- 2H-ZnS, +1% uniaxial strain along [0001]: MS2 calculated band gap 2.51 eV; vs experimental value: unstrained ZnS (2H, P63mc): band gap = 3.91 eV (2 K, gap at Gamma)
- Co3Mn5N2 in #25: AM05 (remark: doubtful: it includes the strain energy of another functional's geometry) formation energy -0.13 eV/atom
- HfCdCl6 in #166: PBE (remark: doubtful) mean electron effective mass 1.85 m_e
- NbTiN2 in #123, -1% uniaxial strain along [110]: rev-vdW-DF2 volume 10.2 Å³/atom